| formula | system | functional | remark | binding energy offset of the hafnium 4f7/2 photoemission peak from the substrate's own peak [eV] |
|---|---|---|---|---|
| hydroxylated m-HfO₂(1̄11) surface with terminal OH, bridging OH and H₂O coverages of 2.3, 2.3 and 2.3 nm⁻² | surface Hf atom (bonded to 6 O, and to O of the adsorbate; 2.0 Å below the adsorbate-free surface's top heavy atom) beside intact adsorbed H2O, areal coverage of 0.76 per square nanometer | PBEsol ΔSCF on r²SCAN+rVV10 geometries | its lab check passed, but had no case like this; less sure for a transition metal in a compound | 0.25 |